Relaxed structures from a DFT study of a Si vacancy near the interface of Si3N4 on Si(111)

They can include metastable forms and reference structures, such as a clean host or a free molecule. Learned potentials proposed many of the starting structures, and made any amorphous part.

A periodic cell (H25N83Si171, charge -2), relaxed in r2SCAN:
279
Lattice="11.5491 0 0 0 13.3358 0 -0.9832 0.6514 26.3475" pbc="T T T"
Si 7.42 6.518 0.45
Si 1.607 3.394 0.494
Si 11.135 6.69 0.468
Si 3.611 6.931 0.564
Si 11.222 0.315 0.736
Si 5.27 3.606 0.712
Si 1.784 10.186 0.671
Si 5.685 10.213 0.717
Si 3.492 0.193 0.778
Si 9.316 10.239 0.935
Si 9.338 3.392 1.002
Si 7.49 0.19 1.149
Si 1.635 5.7 1.167
Si 11.313 9.002 1.29
Si 7.468 8.855 1.395
Si 5.437 5.771 1.531
Si 3.683 9.103 1.465
Si 1.573 12.403 1.503
Si 3.477 2.39 1.582
Si 7.254 2.482 1.616
Si 9.313 5.675 1.594
Si 5.465 12.411 1.555
Si 11.317 2.417 1.725
Si 9.429 12.424 1.813
Si 1.667 5.707 3.645
Si 11.317 9.025 3.74
Si 7.439 8.992 3.798
Si 3.633 9.065 3.827
Si 3.546 2.401 3.928
Si 9.342 5.723 3.938
Si 5.497 5.757 3.892
Si 1.622 12.406 3.878
Si 5.481 12.421 3.898
Si 7.37 2.429 3.956
Si 11.292 2.39 4.037
Si 9.412 12.402 4.093
Si 1.688 7.913 4.546
Si 3.543 4.638 4.632
Si 11.322 4.648 4.64
Si 9.387 7.96 4.636
Si 3.566 11.283 4.625
Si 7.412 11.252 4.62
Si 5.471 1.296 4.735
Si 7.401 4.639 4.724
Si 5.518 7.961 4.69
Si 11.32 11.224 4.704
Si 1.657 1.268 4.762
Si 9.312 1.314 4.771
Si 1.693 7.919 6.947
Si -0.24 4.626 7.001
Si 3.592 4.6 7.012
Si 5.509 7.964 7.046
Si 9.368 7.958 7.005
Si -0.25 11.286 7.044
Si 3.584 11.29 6.972
Si 7.402 11.317 6.993
Si 1.664 1.277 7.109
Si 5.511 1.305 7.084
Si 9.297 1.287 7.123
Si 7.407 4.618 7.067
Si 1.679 10.159 7.727
Si 9.332 10.194 7.736
Si 9.369 3.533 7.811
Si -0.241 6.839 7.768
Si 3.598 6.803 7.815
Si 7.43 6.842 7.806
Si 5.494 10.197 7.812
Si 3.603 13.486 7.819
Si -0.291 0.196 7.861
Si 1.655 3.519 7.864
Si 5.497 3.522 7.914
Si 7.375 13.496 7.958
Si -0.204 6.85 10.122
Si 1.679 10.213 10.054
Si 9.339 10.214 10.065
Si 9.437 3.591 10.161
Si 3.637 6.766 10.19
Si 7.393 6.825 10.158
Si 5.466 10.191 10.18
Si -0.328 13.545 10.239
Si 3.617 13.478 10.154
Si 7.33 0.367 10.335
Si 5.726 3.375 10.262
Si 1.654 3.478 10.252
H 8.129 3.035 10.636
Si -0.257 9.103 10.708
Si 3.669 2.392 10.8
Si 3.529 9.011 10.818
Si 7.427 9.068 10.829
Si 9.378 5.801 10.869
Si 1.655 12.429 10.868
Si 9.241 12.418 10.874
Si 1.688 5.727 11.001
Si -0.302 2.453 11.108
Si 5.54 5.627 11.065
Si 5.492 12.374 11.074
Si -0.303 9.075 12.997
Si 3.604 2.33 13.108
Si 3.458 9.031 13.131
Si 9.333 5.763 13.202
Si 7.382 9.068 13.15
Si 1.642 12.445 13.207
Si 9.323 12.374 13.209
Si 1.765 5.786 13.395
Si -0.356 2.559 13.544
Si 5.577 5.711 13.525
Si 5.373 12.294 13.518
Si 9.341 8.02 13.876
Si -0.241 11.259 13.883
Si 1.632 1.371 14.005
Si 5.417 8.067 13.98
Si 7.419 11.232 14.026
Si 3.636 4.451 14.082
Si 1.515 8.049 14.059
Si 3.372 11.109 14.148
Si -0.261 5.019 14.205
Si 5.256 1.148 14.398
Si 9.49 1.063 14.401
Si 7.598 4.661 14.424
Si 7.367 2.243 14.811
H 7.588 11.018 15.503
N 9.677 8.222 15.596
N 5.374 8.674 15.612
N 0.154 11.192 15.627
N 1.882 1.482 15.73
N 3.523 3.849 15.696
N -0.539 5.871 15.839
N 1.044 8.415 15.803
N 3.004 10.45 15.811
N 9.931 13.549 15.9
H 9.373 9.122 15.958
N 4.674 1.142 16.128
N 8.069 4.944 16.121
H 6.13 8.326 16.198
H 1.51 0.752 16.339
Si 3.289 2.219 16.328
Si -0.423 7.615 16.305
Si 1.342 10.089 16.313
N 7.088 2.33 16.581
H -0.378 3.129 16.561
Si 4.313 9.576 16.608
Si 9.715 5.036 16.661
Si -0.539 12.363 16.672
N 10.225 3.386 16.82
Si 7.079 3.962 17.249
N 7.085 13.044 17.245
Si 8.821 13.319 17.202
Si 5.964 1.196 17.297
Si 3.999 4.379 17.274
H 3.236 7.646 17.499
H 8.195 7.781 17.548
N 5.598 4.6 17.552
H 3.539 12.477 17.595
H 1.976 5.447 17.665
N 5.242 10.579 17.656
N 9.713 11.882 17.692
N 0.685 13.036 17.737
N 3.67 8.518 17.79
N 3.209 2.87 17.906
N 2.919 5.53 18.031
N 1.013 10.391 18.026
Si 6.631 11.525 18.006
N 10.846 8.154 18.055
H 0.368 0.561 18.175
N 9.64 5.78 18.221
Si 9.631 2.717 18.265
N 9.38 1.044 18.423
Si 9.299 7.407 18.423
N 7.859 10.366 18.527
N 3.243 12.162 18.515
N 8.137 3.572 18.627
Si 1.582 11.924 18.712
H 10.333 5.439 18.877
N 5.165 1.469 18.998
Si 0.099 9.336 19.04
H 0.164 3.5 19.118
Si 4.482 11.161 19.159
Si 9.258 11.201 19.152
Si 4.445 8.378 19.293
Si 3.77 2.554 19.445
N -0.603 2.906 19.405
N 6.138 8.114 19.366
H 7.338 1.057 19.538
N 5.908 12.086 19.456
Si 3.076 5.575 19.737
Si 7.35 9.258 19.672
Si 8.698 0.665 19.937
H 1.654 1.717 19.916
N 8.485 7.782 20.004
N 10.356 10.148 20.02
N 3.713 7.122 20.142
Si 5.607 13.606 20.144
Si 7.786 4.174 20.158
N 4.058 4.162 20.275
N 6.608 5.417 20.283
N 4.15 9.82 20.256
N 8.611 12.327 20.316
N 1.194 9.002 20.361
N 1.518 11.964 20.445
N 2.451 1.965 20.496
N 1.521 6.11 20.529
Si 6.838 7.015 20.468
Si 2.209 7.686 20.828
H 9.083 7.89 20.831
N 9.275 4.516 20.932
Si 10.379 3.165 20.981
N 9.18 1.818 21.145
N 6.773 3.241 21.232
Si 5.504 4.415 21.217
N 7.209 9.94 21.212
N 4.388 12.97 21.246
Si 1.375 10.491 21.378
N 6.586 0.657 21.56
Si 2.789 12.513 21.61
Si 7.752 11.552 21.713
N 0.332 3.913 21.777
Si 10.226 10.104 21.793
Si 0.663 5.574 21.9
Si 7.619 1.967 21.968
Si 3.785 9.648 22.026
N 6.535 7.358 22.139
Si 2.082 1.948 22.206
N 2.762 10.937 22.334
N 2.745 8.257 22.372
Si 9.424 5.035 22.52
N 10.707 6.207 22.518
Si 6.613 8.979 22.546
N 0.163 10.442 22.526
N 9.13 11.172 22.604
Si 5.5 13.145 22.558
N 9.616 8.701 22.759
N 2.437 13.666 22.77
N 5.182 4.995 22.862
N 6.537 11.896 23.002
H 2.611 5.485 23.093
N 5.09 9.552 23.064
N 0.604 1.915 23.185
N 3.338 2.691 23.242
N 8.053 5.507 23.317
N 1.692 5.887 23.277
N 9.954 3.621 23.41
Si 6.456 6.115 23.386
Si 0.101 3.519 23.484
N 7.823 1.905 23.664
Si 10.487 7.476 23.651
Si 1.985 7.547 23.771
Si 8.914 9.927 23.796
Si 3.306 1.073 24.03
Si 4.392 3.856 23.998
N 4.973 13.913 24.001
N 0.434 8.208 24.125
N 7.296 9.539 24.08
Si 5.951 10.661 24.071
Si 0.206 9.948 24.185
Si 6.365 1.532 24.555
Si 9.128 2.676 24.591
Si 0.591 1.709 24.899
N 5.611 2.993 24.857
N 10.185 10.166 24.904
Si 8.349 5.707 25.004
H 3.921 7.968 24.966
H 2.051 11.176 24.99
N 6.724 6.454 25.144
N 9.677 6.881 25.122
N 0.639 3.488 25.156
H 6.286 3.667 25.215
N 2.971 7.667 25.165
H 4.958 12.263 25.222
N 10.353 1.471 25.349
H 3.334 5.545 25.32
N 1.143 10.833 25.277
H 10.144 11.08 25.338
N 2.169 0.994 25.381
N 3.866 4.686 25.389
N 5.058 11.258 25.373
N 8.535 4.04 25.596
H 7.683 13.34 25.605
H 8.151 11.278 25.841
N 7.072 0.77 25.86

A periodic cell (H25N83Si171, charge -1, net moment 1 μB), relaxed in r2SCAN:
279
Lattice="11.5491 0 0 0 13.3358 0 -0.9832 0.6514 26.3475" pbc="T T T"
Si 7.423 6.516 0.449
Si 1.606 3.395 0.487
Si 11.136 6.691 0.466
Si 3.613 6.931 0.561
Si 11.22 0.316 0.732
Si 5.269 3.606 0.704
Si 1.784 10.187 0.666
Si 5.682 10.213 0.711
Si 3.488 0.193 0.772
Si 9.316 10.242 0.929
Si 9.337 3.393 1
Si 7.487 0.189 1.144
Si 1.638 5.698 1.167
Si 11.312 9.005 1.277
Si 7.468 8.859 1.389
Si 5.438 5.769 1.525
Si 3.682 9.103 1.46
Si 1.569 12.402 1.498
Si 5.461 12.411 1.544
Si 3.475 2.39 1.571
Si 7.253 2.483 1.606
Si 9.315 5.675 1.593
Si 11.317 2.418 1.719
Si 9.428 12.426 1.807
Si 1.665 5.707 3.646
Si 11.316 9.026 3.732
Si 7.438 8.991 3.793
Si 3.63 9.063 3.821
Si 3.538 2.399 3.913
Si 7.368 2.429 3.945
Si 9.342 5.727 3.933
Si 5.5 5.757 3.886
Si 1.617 12.406 3.872
Si 5.473 12.416 3.883
Si 11.288 2.392 4.029
Si 9.41 12.4 4.087
Si 1.685 7.913 4.542
Si 3.547 4.633 4.624
Si 11.318 4.648 4.637
Si 9.386 7.964 4.634
Si 3.559 11.281 4.617
Si 7.405 11.254 4.606
Si 5.463 1.293 4.702
Si 7.404 4.638 4.714
Si 5.516 7.961 4.684
Si 11.317 11.222 4.699
Si 1.651 1.268 4.753
Si 9.31 1.314 4.76
Si 1.689 7.918 6.942
Si 5.491 1.293 7.043
Si -0.245 4.632 6.996
Si 3.58 4.603 7.006
Si 5.505 7.961 7.04
Si 9.364 7.961 7.003
Si -0.255 11.283 7.039
Si 3.575 11.286 6.963
Si 7.391 11.3 6.978
Si 1.654 1.278 7.1
Si 9.298 1.289 7.11
Si 7.417 4.622 7.055
Si 1.673 10.154 7.725
Si 9.324 10.199 7.735
Si 9.37 3.53 7.81
Si -0.245 6.844 7.767
Si 3.597 6.802 7.811
Si 7.427 6.844 7.802
Si 5.483 10.193 7.806
Si 3.589 13.481 7.806
Si 1.648 3.52 7.857
Si 5.503 3.507 7.863
Si 7.36 13.497 7.904
Si 11.253 13.528 7.854
Si 1.68 10.187 10.05
Si -0.214 6.877 10.12
Si 9.304 10.256 10.064
Si 3.579 13.466 10.143
Si 5.665 3.337 10.211
Si 1.653 3.513 10.242
Si 9.468 3.595 10.158
Si 3.658 6.737 10.184
Si 7.407 6.823 10.153
Si 5.465 10.192 10.172
Si -0.328 13.553 10.229
Si 7.25 0.36 10.274
H 8.218 2.977 10.683
Si -0.282 9.135 10.715
Si 3.636 2.366 10.818
Si 3.545 8.992 10.826
Si 7.421 9.07 10.837
Si 9.387 5.804 10.879
Si 1.639 12.403 10.874
Si 9.218 12.483 10.885
Si 1.687 5.755 11.01
Si -0.277 2.451 11.116
Si 5.584 5.594 11.081
Si 5.446 12.375 11.088
Si -0.308 9.084 13.004
Si 3.6 2.333 13.123
Si 3.458 9.03 13.138
Si 9.333 5.767 13.21
Si 7.38 9.073 13.157
Si 1.638 12.447 13.212
Si 9.315 12.393 13.218
Si 1.765 5.795 13.402
Si 5.584 5.706 13.539
Si 5.366 12.299 13.53
Si -0.353 2.567 13.555
Si 9.339 8.025 13.881
Si -0.245 11.266 13.888
Si 1.629 1.371 14.015
Si 5.417 8.069 13.986
Si 7.414 11.24 14.026
Si 3.633 4.456 14.088
Si 1.511 8.056 14.065
Si -0.26 5.027 14.214
Si 3.366 11.11 14.154
Si 9.491 1.075 14.416
Si 5.256 1.153 14.408
Si 7.603 4.664 14.437
Si 7.367 2.249 14.822
H 7.586 11.03 15.501
N 9.676 8.224 15.598
N 5.371 8.668 15.617
N 0.152 11.2 15.628
N 1.884 1.479 15.736
N 3.521 3.85 15.696
N -0.537 5.873 15.842
N 1.04 8.421 15.801
N 3.003 10.45 15.81
N 9.93 13.552 15.903
H 9.363 9.117 15.968
N 4.674 1.145 16.131
N 8.074 4.946 16.127
H 6.123 8.315 16.206
Si 3.288 2.221 16.335
Si -0.425 7.619 16.313
Si 1.339 10.094 16.317
H 1.505 0.756 16.351
N 7.085 2.334 16.585
H -0.368 3.136 16.582
Si 4.311 9.576 16.614
Si 9.72 5.035 16.67
Si -0.54 12.367 16.68
N 10.226 3.384 16.819
N 7.082 13.045 17.245
Si 8.818 13.32 17.207
Si 5.963 1.197 17.305
Si 7.078 3.967 17.255
Si 3.997 4.383 17.277
N 5.597 4.609 17.545
H 3.233 7.646 17.504
H 8.198 7.773 17.549
H 3.538 12.479 17.595
H 1.972 5.443 17.671
N 5.24 10.581 17.655
N 9.711 11.883 17.693
N 0.683 13.043 17.741
N 3.666 8.52 17.793
N 3.21 2.874 17.908
N 2.916 5.534 18.031
N 1.008 10.396 18.025
Si 6.629 11.526 18.009
N 10.846 8.156 18.056
H 0.36 0.563 18.185
N 9.648 5.779 18.228
Si 9.631 2.717 18.267
N 9.379 1.045 18.425
Si 9.3 7.406 18.43
N 7.858 10.367 18.527
N 3.241 12.164 18.514
N 8.136 3.575 18.628
Si 1.581 11.928 18.716
H 10.338 5.437 18.887
N 5.164 1.471 18.999
Si 0.098 9.339 19.043
H 0.165 3.501 19.119
Si 4.48 11.163 19.162
Si 9.256 11.202 19.154
Si 4.444 8.38 19.296
Si 3.769 2.557 19.449
N -0.604 2.908 19.405
N 6.137 8.116 19.366
H 7.337 1.059 19.539
N 5.906 12.089 19.456
Si 3.075 5.578 19.739
Si 7.348 9.26 19.673
Si 8.697 0.666 19.941
H 1.655 1.714 19.915
N 8.484 7.783 20.006
N 10.354 10.149 20.02
N 3.712 7.123 20.144
Si 5.605 13.608 20.146
Si 7.786 4.176 20.16
N 4.057 4.164 20.274
N 6.607 5.418 20.282
N 4.149 9.822 20.257
N 8.61 12.328 20.317
N 1.194 9.004 20.36
N 1.516 11.966 20.447
N 2.451 1.966 20.496
N 1.519 6.112 20.528
Si 6.836 7.016 20.468
Si 2.208 7.688 20.829
H 9.08 7.891 20.835
N 9.275 4.517 20.932
Si 10.379 3.166 20.981
N 9.179 1.82 21.146
N 6.772 3.243 21.232
Si 5.504 4.417 21.217
N 7.209 9.941 21.213
N 4.386 12.971 21.246
Si 1.374 10.492 21.379
N 6.584 0.659 21.562
Si 2.787 12.514 21.611
Si 7.752 11.553 21.716
N 0.331 3.915 21.775
Si 10.225 10.105 21.794
Si 0.662 5.576 21.9
Si 7.618 1.969 21.968
Si 3.783 9.65 22.027
N 6.533 7.36 22.14
Si 2.08 1.95 22.205
N 2.761 10.938 22.335
N 2.743 8.259 22.373
Si 9.424 5.037 22.519
N 10.707 6.209 22.518
Si 6.613 8.979 22.546
N 0.162 10.442 22.526
N 9.13 11.173 22.607
Si 5.499 13.146 22.558
N 9.615 8.702 22.761
N 2.434 13.668 22.77
N 5.182 4.997 22.863
N 6.537 11.897 23.003
H 2.61 5.487 23.093
N 5.089 9.553 23.064
N 0.601 1.917 23.182
N 3.336 2.693 23.242
N 8.052 5.51 23.317
N 1.69 5.888 23.278
N 9.953 3.625 23.411
Si 6.455 6.117 23.385
Si 0.1 3.522 23.481
N 7.821 1.909 23.664
Si 10.487 7.477 23.651
Si 1.984 7.548 23.77
Si 8.913 9.928 23.798
Si 3.305 1.074 24.028
Si 4.391 3.857 23.995
N 4.971 13.913 24.003
N 0.433 8.209 24.13
N 7.295 9.54 24.082
Si 5.95 10.662 24.07
Si 0.205 9.949 24.184
Si 6.363 1.534 24.554
Si 9.126 2.678 24.588
Si 0.589 1.709 24.894
N 5.609 2.994 24.859
N 10.184 10.171 24.908
Si 8.35 5.708 25.001
H 3.919 7.971 24.962
H 2.049 11.182 24.985
N 6.726 6.456 25.147
N 9.679 6.881 25.125
N 0.638 3.489 25.154
H 6.288 3.67 25.207
N 2.971 7.667 25.165
H 4.951 12.263 25.216
N 10.351 1.472 25.348
H 3.331 5.547 25.317
N 1.144 10.835 25.275
H 10.145 11.094 25.323
N 2.165 0.994 25.379
N 3.864 4.688 25.386
N 5.057 11.259 25.372
N 8.535 4.043 25.596
H 7.675 13.336 25.6
H 8.147 11.282 25.837
N 7.072 0.771 25.858

A periodic cell (H25N83Si171, charge +2), relaxed in HSE06:
279
Lattice="11.5491 0 0 0 13.3358 0 -0.9832 0.6514 26.3475" pbc="T T T"
Si 7.439 6.505 0.439
Si 1.615 3.397 0.475
Si 11.147 6.692 0.452
Si 3.619 6.932 0.552
Si 1.785 10.186 0.648
Si 11.224 0.315 0.705
Si 5.285 3.606 0.685
Si 5.689 10.21 0.699
Si 3.488 0.192 0.754
Si 9.319 10.237 0.91
Si 9.361 3.387 0.964
Si 7.489 0.188 1.132
Si 1.647 5.698 1.156
Si 11.316 9.005 1.24
Si 7.475 8.851 1.368
Si 3.685 9.105 1.443
Si 3.487 2.391 1.542
Si 5.445 5.768 1.506
Si 1.571 12.401 1.474
Si 5.463 12.408 1.525
Si 7.269 2.485 1.571
Si 9.333 5.667 1.569
Si 11.334 2.414 1.691
Si 9.434 12.424 1.775
Si 1.667 5.708 3.628
Si 11.322 9.024 3.698
Si 7.443 8.984 3.768
Si 3.63 9.062 3.801
Si 1.623 12.406 3.844
Si 3.547 2.401 3.883
Si 7.385 2.432 3.908
Si 9.353 5.729 3.904
Si 5.503 5.762 3.863
Si 5.475 12.414 3.86
Si 11.304 2.392 3.998
Si 9.425 12.394 4.053
Si 1.685 7.912 4.519
Si 3.553 4.633 4.592
Si 11.32 4.643 4.612
Si 9.395 7.965 4.603
Si 3.562 11.28 4.591
Si 7.415 11.254 4.557
Si 1.665 1.267 4.721
Si 5.476 1.297 4.658
Si 9.327 1.311 4.7
Si 7.413 4.643 4.666
Si 5.518 7.965 4.66
Si 11.328 11.216 4.667
Si 1.683 7.916 6.917
Si 3.577 11.283 6.934
Si 7.401 11.267 6.928
Si 5.485 1.298 7
Si 9.341 1.286 7.042
Si -0.242 4.634 6.976
Si 3.554 4.62 6.975
Si 7.428 4.648 7
Si 5.503 7.966 7.013
Si 9.367 7.961 6.97
Si -0.238 11.279 7.006
Si 1.666 1.28 7.065
Si 1.68 10.148 7.705
Si 9.342 10.202 7.703
Si 1.643 3.513 7.837
Si 5.513 3.53 7.769
Si 9.349 3.514 7.761
Si -0.254 6.84 7.751
Si 3.595 6.813 7.788
Si 7.427 6.859 7.774
Si 5.485 10.201 7.781
Si -0.272 13.52 7.819
Si 3.597 13.478 7.774
Si 7.392 13.505 7.774
Si 1.679 10.164 10.027
Si 9.31 10.228 10.027
Si 5.549 3.536 10.11
Si 9.389 3.523 10.093
Si -0.265 6.826 10.098
Si 7.4 6.852 10.123
Si 5.488 10.205 10.142
Si 7.368 13.412 10.123
Si 3.599 13.475 10.105
Si 1.618 3.534 10.216
Si 3.626 6.751 10.155
Si -0.259 13.546 10.19
Si -0.284 9.108 10.717
Si 3.649 2.359 10.834
Si 3.56 9.008 10.829
Si 7.431 9.088 10.84
Si 9.308 5.732 10.886
Si 1.685 12.382 10.872
Si 9.355 12.44 10.915
Si 1.663 5.764 11.011
Si -0.334 2.408 11.136
Si 5.584 5.692 11.115
Si 5.439 12.407 11.113
Si -0.309 9.084 13.003
Si 3.608 2.358 13.136
Si 3.458 9.033 13.141
Si 9.33 5.762 13.214
Si 7.386 9.073 13.156
Si 1.649 12.445 13.206
Si 9.329 12.388 13.244
Si 1.75 5.807 13.396
Si 5.376 12.309 13.55
Si -0.344 2.57 13.579
Si 5.574 5.727 13.569
Si 9.346 8.024 13.88
Si -0.229 11.262 13.894
Si 1.646 1.362 14.013
Si 5.42 8.093 13.997
Si 7.421 11.238 14.022
Si 3.615 4.48 14.094
Si 1.507 8.064 14.071
Si -0.266 5.032 14.228
Si 3.365 11.107 14.162
Si 9.517 1.063 14.436
Si 5.258 1.172 14.411
Si 7.604 4.693 14.447
Si 7.37 2.268 14.72
H 7.597 11.051 15.495
N 9.677 8.208 15.59
N 5.393 8.703 15.614
N 0.167 11.2 15.619
N 1.924 1.446 15.723
N 3.493 3.867 15.692
N -0.536 5.864 15.843
N 1.037 8.421 15.792
N 3.009 10.447 15.804
N 9.92 13.524 15.913
H 9.343 9.085 15.974
N 4.721 1.214 16.126
N 8.095 4.937 16.128
H 6.159 8.375 16.195
Si 3.29 2.241 16.332
Si -0.425 7.62 16.32
Si 1.345 10.089 16.32
H 1.531 0.741 16.351
N 7.124 2.324 16.587
H -0.37 3.12 16.598
Si 4.318 9.581 16.625
Si 9.742 5.033 16.701
Si -0.518 12.347 16.695
H 8.037 2.052 16.937
N 10.24 3.379 16.875
Si 8.842 13.26 17.236
Si 7.095 4.056 17.288
Si 3.97 4.392 17.279
N 7.088 13.049 17.256
Si 5.922 1.149 17.363
N 5.584 4.589 17.481
H 3.243 7.644 17.509
H 8.211 7.801 17.543
H 3.527 12.42 17.575
H 1.972 5.476 17.684
N 5.24 10.588 17.663
N 9.733 11.859 17.711
N 0.696 13.044 17.736
N 3.675 8.52 17.789
N 3.22 2.882 17.902
N 2.918 5.547 18.037
N 10.851 8.157 18.046
N 0.997 10.401 18.015
Si 6.629 11.519 18.029
H 0.365 0.555 18.187
N 9.636 5.79 18.237
Si 9.689 2.726 18.349
N 9.348 1.056 18.414
Si 9.302 7.421 18.434
N 7.86 10.366 18.526
N 3.24 12.152 18.509
N 8.146 3.573 18.624
Si 1.583 11.92 18.721
N 5.153 1.461 18.992
H 10.214 5.399 18.971
Si 0.1 9.337 19.044
H 0.2 3.448 19.233
Si 4.476 11.163 19.178
Si 9.255 11.186 19.176
Si 4.448 8.388 19.3
N 6.139 8.111 19.362
H 7.315 1.065 19.522
Si 3.76 2.578 19.455
N -0.586 2.87 19.494
N 5.903 12.092 19.457
Si 3.075 5.592 19.749
Si 7.347 9.255 19.672
Si 8.665 0.663 19.948
H 1.721 1.581 19.937
N 8.484 7.788 20.004
N 10.354 10.134 20.021
N 3.715 7.134 20.145
Si 7.794 4.168 20.176
Si 5.587 13.598 20.157
N 4.068 4.175 20.258
N 6.617 5.415 20.269
N 1.201 9.008 20.348
N 4.149 9.823 20.26
N 8.6 12.325 20.315
N 1.516 11.963 20.445
N 2.464 1.99 20.493
N 1.533 6.119 20.536
Si 6.838 7.016 20.469
Si 2.213 7.697 20.833
H 9.073 7.903 20.835
N 9.288 4.517 20.921
N 9.148 1.814 21.142
Si 10.372 3.145 21.075
N 6.765 3.24 21.221
Si 5.51 4.425 21.215
N 7.209 9.937 21.207
N 4.379 12.95 21.24
Si 1.373 10.484 21.378
N 6.567 0.66 21.552
Si 2.778 12.511 21.615
Si 7.75 11.54 21.719
N 0.364 3.923 21.788
Si 10.225 10.091 21.796
Si 0.679 5.582 21.91
Si 7.597 1.965 21.969
Si 3.78 9.654 22.03
N 6.538 7.354 22.137
Si 2.083 1.973 22.204
N 2.755 10.941 22.334
N 2.731 8.274 22.373
Si 9.433 5.049 22.505
N -0.831 6.205 22.523
Si 6.612 8.976 22.541
N 0.16 10.434 22.521
N 9.132 11.162 22.6
Si 5.491 13.137 22.556
N 9.616 8.695 22.757
N 2.436 13.687 22.752
N 5.198 4.991 22.859
N 6.538 11.895 22.993
H 2.616 5.497 23.113
N 5.091 9.553 23.056
N 0.606 1.923 23.175
N 3.337 2.702 23.244
N 9.955 3.576 23.329
N 8.068 5.513 23.309
N 1.697 5.9 23.284
Si 6.468 6.112 23.383
Si 0.114 3.529 23.48
N 7.809 1.903 23.659
Si 10.492 7.476 23.652
Si 1.98 7.556 23.773
Si 8.912 9.92 23.792
Si 3.303 1.084 24.017
Si 4.402 3.858 23.994
N 4.966 13.91 23.994
N 0.43 8.211 24.134
N 7.293 9.537 24.072
Si 5.953 10.659 24.062
Si 0.196 9.945 24.18
Si 6.356 1.526 24.552
Si 9.134 2.663 24.558
Si 0.589 1.712 24.883
N 5.605 2.986 24.868
N 10.176 10.166 24.91
Si 8.368 5.707 24.991
H 3.902 8.019 24.957
H 2.027 11.199 24.961
N 0.624 3.494 25.147
N 6.745 6.45 25.142
N 9.689 6.879 25.123
H 6.29 3.659 25.206
N 2.974 7.667 25.163
H 4.948 12.255 25.204
N 10.356 1.471 25.328
H 3.397 5.588 25.304
N 1.136 10.834 25.265
H 10.138 11.099 25.301
N 2.163 0.999 25.368
N 3.888 4.706 25.378
N 5.065 11.255 25.366
N 8.575 4.038 25.563
H 7.654 13.31 25.59
N 7.068 0.756 25.85
H 8.143 11.273 25.82
